formula & system & theory & remark & result \\
\hline
bilayer of GaSe-type In2SSe (Se-In-In-S from the bottom) on GaSe-type In2SSe (S-In-In-Se from the bottom) in AbbA AbbA stacking & sites lettered from the bottom, anions in capitals & r²SCAN+rVV10 & not checked against measurements & energy relative to AbbA BccB stacking 78.73 meV per unit cell; interlayer spacing between the facing atomic planes 3.861 Å \\
a parallel bilayer of GaSe-type AlSe on GaSe in AbbA AbbA stacking & sites lettered from the bottom, anions in capitals, strained to a common lattice & HSE06-D3(BJ) on r²SCAN+rVV10 geometries & not checked against measurements; sensitive to the layer spacing, which this method didn't relax & energy relative to AbbA BccB stacking 97.90 meV per unit cell \\